Calculated properties

NiRu3Al4 (P4/mmm); r²SCAN; net magnetization 0.00 μB/atom
Li2Pb2TeSe2 (R-3m); r²SCAN+rVV10; volumetric mass density 6.50 g/cm3; ΔE vs. competing phases 35 meV/atom; energy of cohesion 3.37 eV/atom